Formula; Symmetry; System; Theory; Remark; Result
aqueous cleavage of the Si-O bond of Si(OSiH3)2(SiH3)-OSiH3 (a cluster model of silicon's native oxide) by water; -; in neat water with 3 additional explicit waters, associative route; ωB97M-V/SMD//B3LYP-D4; "this method missed its lab check; the change with temperature is unreliable"; "overall free-energy barrier ΔG‡ (80 °C, largest climb from the reactants or any earlier minimum) 108.5 kJ mol⁻¹; log10 of the pseudo-first-order Eyring rate constant per bond in s⁻¹ at 80 °C in pure water -3.2; overall free-energy barrier ΔG‡ (160 °C, largest climb from the reactants or any earlier minimum) 125.8 kJ mol⁻¹; log10 of the pseudo-first-order Eyring rate constant per bond in s⁻¹ at 160 °C in pure water -2.2"
Ge dangling bond (Ge_3≡Ge•) with added H near the Al2O3/Ge(001) interface; -; 0.3 Å beneath the top (001) surface of Ge in contact with Al2O3, interface 1; r2SCAN; "one site in one model; includes a wider rearrangement of the stack; a lower structure may be missing; not checked against measurements"; "BE relative to gas-phase atomic H (E_F − E_V = 0 in Ge, positive = favorable binding) 1.59 eV; binding energy E_b with respect to a free H atom (E_F at Ge mid-gap, E_b > 0 if bound) 1.72 eV; binding energy relative to an isolated H atom with the Fermi level at the Ge conduction band minimum (positive = bound) 1.86 eV"
amorphous InGaZnO4 generated with a cooling rate of 270 K/ps; -; Ga atom (bonded to 4 O at 1.82 to 1.87 Å), pristine, quenched model 2; HSE06 on r2SCAN geometries; "such values missed their lab check; a learned potential made the glass"; C_Q(⁷¹Ga) 9.8 MHz
wurtzite AlN with Zr on 6.25% of the cation sites and compensating vacancies on 2.08% of the cation sites; -; (0001) film at -2% biaxial strain, one quasi-random Al44Zr3N48 cell; r2SCAN; not checked against measurements; "static dielectric tensor component ε_11 = ε_22 at constant strain (3 ∥ c) 8.13; static relative permittivity ε_r along c at constant strain 11.47"
H at the Ru(0001)/Ta-terminated WC-type TaN(0001) coincidence interface; -; area per solute 1.01 nm², supercell with 16:13 surface cells, rotation angle 13.9°, in-plane strains in TaN of 2.2% and 2.2%; r2SCAN; "not checked against measurements; an idealized interface, with no sites tried inside the TaN; the host has moments that may be an artifact; the conductor would break within itself first"; free-surface segregation energy (interstitial, bulk Ru reference, solute on the Ru fracture face, negative = binding) -0.97 eV
reactant complex of the gas-phase ligand exchange IrCp(CO)2 + Al(CH3)3 → Ir(CH3)(CO)2 + Al(CH3)2Cp; -; singlet state; ωB97X-D3(BJ); -; "d(Ir–C) for the bond broken by the reaction 2.23 Å; Ir–C Mayer BO (bond cleaved in the reaction) 1.86; d(Al–C) for the bond broken by the reaction 1.98 Å; Al–C Mayer BO (bond cleaved in the reaction) 1.03; d(Ir–C) for the bond formed by the reaction 3.66 Å; MBO of the Ir–C bond that forms in the reaction 0.00"
amorphous TiO2 with 4.1 OH per nm²; -; "reaction C3H9Si* + H2 → C3H10Si + H* at a full inhibitor layer of (dimethylamino)trimethylsilane (bound by SiMe3(NMe2) + H* → SiC3H9* + C2H7N; 3.4 per nm²), 1.46 nm² cell, gas at 10 Pa"; transition-state theory on HSE06-D3(BJ)//r2SCAN+rVV10; "r2SCAN+rVV10 missed its lab check on layers' densities and losses; one patch of a glass that a learned potential made; with estimated vibrations"; "log10 of net reaction events per site per second at 150 °C, disregarding competing reactions -24.3; log10 of net reaction events per site per second at 250 °C, disregarding competing reactions -19.2; log10 of net reaction events per site per second at 350 °C, disregarding competing reactions -15.7; log10 of net reaction events per site per second at 450 °C, disregarding competing reactions -13.2"
clean (110) facet of Mo; -; "bis(acetylacetonato)dioxomolybdenum adsorbed on a full inhibitor layer of butanethiol (bound by BuSH → C4H9S* + ½ H2; 5.9 per nm²), less one molecule per cell,, 1.54 nm² surface unit cell, gas-phase pressure of 10 Pa"; transition-state theory on r2SCAN+rVV10; "not checked against measurements; with estimated vibrations"; lg θ_eq for molecular adsorption at 250 °C, with no reactions considered -7.2
clean Ru(0001) vs. SiOCH modelled as methylated a-SiO2 with 2.8 Si-CH3/nm² and 1.4 OH/nm²; -; "initial uptake of tricarbonyl(2,3-dimethylbutadiene)ruthenium after the inhibitor aniline (100 Pa; a full layer wherever it stays), precursor pressure at the surface 10 Pa"; transition-state theory on rev-vdW-DF2//r2SCAN+rVV10 (no better than guessing on published processes); "this method missed its lab check on sticking probabilities; first steps on ideal surfaces, not a film's selectivity; one patch of a glass that a learned potential made; the slab may have a lower form; this approach missed its lab check on selectivity; uptake on Ru(0001) may be too high; uptake on SiOCH is rough"; log10[uptake rate on Ru(0001) / uptake rate on SiOCH] at 150 °C 14.3
amorphous sp²-BN; -; one Xe atom, at the barrier top in a single cell's bottleneck, within a ring of 9 B and 9 N, centred 1.52 Å from the nearest atom of the undeformed glass, tightest contact 2.63 Å between Xe and B; r2SCAN+rVV10; "the glass is a bond-switching model; bonds of the glass change"; "Bader charge on Xe 0.05 e; maximum host-atom displacement 2.16 Å; host strain energy 3.30 eV; host distortion energy retained after the gas is removed 0.64 eV"
clean rutile SnO2(110) surface after O → 2 Cl exchange at 3.1 O sites per nm²; -; reaction O(surface) + 2 HCl(g) → 2 Cl(surface) + H2O(g), surface area of 1.29 nm² per cell; HSE06//r2SCAN+rVV10; "not checked against measurements; sensitive to the slab's thickness"; "mean differential reaction energy over the range from zero to this coverage -1.75 eV; average reaction energy from 2.3 per nm² to this coverage -1.11 eV"
O2Zr; Pca21; substitutional silver impurity at the zirconium site (Ag_Zr); DD-RSH-CAM; -; "Ag–O nearest-neighbour bond length for charge -2 2.09 Å; Ag displacement from the ideal lattice site, charge state -2 0.18 Å; Ag–O nearest-neighbour bond length for charge -3 2.21 Å; Ag displacement from the ideal lattice site, charge state -3 0.10 Å"
amorphous In-Ga-Zn oxide (In:Ga:Zn = 1:1:4); -; "O atom (neighbours Zn at 1.93 Å (which has 4 O), Zn at 1.96 Å (4 O), Zn at 1.98 Å (3 O), Zn at 2.01 Å (4 O); 2.6 Å from the defect) at an O vacancy holding one H (charge +1; as H on metal; the missing O was bonded to 1 In and 3 Zn; nearest metals Zn at 1.7 Å, Zn at 1.9 Å, In at 2.2 Å, Zn at 2.5 Å and Ga at 3.6 Å)"; r2SCAN ΔSCF; "not checked against measurements; a learned potential made the glass; without the cell's charged background, about 0.2 eV higher per unit of positive charge"; XPS chemical shift ΔE_b of the O 1s level relative to its mean in the defect-free film 0.12 eV
gas-phase dissociation ZnEt(OEt)⁻ → ZnEt⁻ + OEt; -; -; ωB97M-V//ωB97X-D3(BJ); "not checked against measurements; a structure keeps a stray imaginary mode; the ion is at best metastable"; dissociation energy at 0 K 2.72 eV
the gas-phase reaction SiH3(NiPr2) → SiH4 + iPrN=CMe2; -; -; transition-state theory on ωB97M(2)//PBE0-D3(BJ); not checked against measurements; "log10 of the first-order rate coefficient at the high-pressure limit, in s⁻¹, at 200 °C -20.2; log10 of the first-order rate coefficient at the high-pressure limit, in s⁻¹, at 300 °C -14.4; log10 of the first-order rate coefficient at the high-pressure limit, in s⁻¹, at 400 °C -10.3"
Ru + W system (two neutral atoms in free space); -; lowest-energy electronic solution found, classical scattering integral over the repulsive part of the pair potential, Ru impact on W at rest, energy as E_lab; scalar-relativistic r2SCAN; not checked against measurements; "nuclear stopping cross-section S_n(E) at E = 155 eV 332 eV Å²; nuclear stopping cross-section S_n(E) at E = 465 eV 683 eV Å²; nuclear stopping cross-section S_n(E) at E = 1550 eV 1370 eV Å²; nuclear stopping cross-section S_n(E) at E = 4649 eV 2330 eV Å²"
BaCu8As4; I4/m; r2SCAN structure; PBEsol; -; "G/A (ballistic) across (001) 0.473 ×10¹⁵ S/m²; G/A (ballistic) across (100) 0.251 ×10¹⁵ S/m²; G/A (ballistic) across (110) 0.256 ×10¹⁵ S/m²; G/A (ballistic) across (101) 0.458 ×10¹⁵ S/m²; G/A (ballistic) across (111) 0.442 ×10¹⁵ S/m²"
Ru; P63/mmc; V on Ru's site at the I2 stacking fault on (0001); PBEsol on r2SCAN geometries; "not checked against measurements; the reference site may not be converged"; segregation energy at the site closest to the fault plane (negative = bound) -0.041 eV
gas-phase dissociative ionization e⁻ + SeH(vinyl) → SeH + C2H3⁺ + 2 e⁻; -; -; ωB97M-V//ωB97X-D3(BJ); not checked against measurements; thermodynamic threshold (T = 0 K) 11.51 eV
loss of one Cl atom from adsorbed SiClCH3 to the Ir(111) surface, leaving SiCH3* and Cl*; -; -; optB88-vdW//rev-vdW-DF2; not checked against measurements; ΔE_r (each adsorbed species calculated separately) -0.16 eV
bixbyite In2O3; Ia-3; Si on In's site next to Si on In's site, charge +2, on the In site with 6 O at 2.13 to 2.23 Å, atom: Si with 4 O at 1.66 to 1.69 Å, part of the defect; r2SCAN ΔSCF; "such values missed their lab check; the frozen core may make Si's shifts 10 to 20% too large"; "Si 2p core-level shift with respect to Si_In in the +1 charge state -0.26 eV; initial-state component of the Si 2p XPS chemical shift, referenced to silicon substituting for indium in the +1 charge state -0.58 eV; final-state contribution to the Si 2p core-level shift relative to Si on the In site in charge state +1 0.32 eV"
loss of I⁺ from gas-phase IrO2I⁺ leaving neutral IrO2; -; -; ωB97M-V//ωB97X-D3(BJ); "not checked against measurements; includes a large, rough spin-orbit shift"; dissociation energy at 0 K 2.88 eV
an adlayer of atomic N on Al-terminated Al3Ti(110); -; 1.4 nm² cell; rev-vdW-DF2; "not checked against measurements; the surface itself rearranges; may be far too high, as forms that rebuild the surface were set aside"; "mean energy of formation per adsorbate from N2(g) at 12.9 per nm² -1.63 eV; mean energy of formation per adsorbate from N2(g) at 15.0 per nm² -1.55 eV"
pristine (0001) facet of α-phase Al2O3; -; N atom (bonded to C and W, and to Al of the surface) of intact adsorbed W(NtBu)2(NMe2)2, coverage 0.73 × 10¹⁴ cm⁻²; r2SCAN+rVV10; -; "N-C bond distance 1.50 Å; N-W bond distance 1.88 Å; bond length between adsorbate N and surface Al 1.99 Å; height h above the top non-H atom of the adsorbate-free slab 2.2 Å"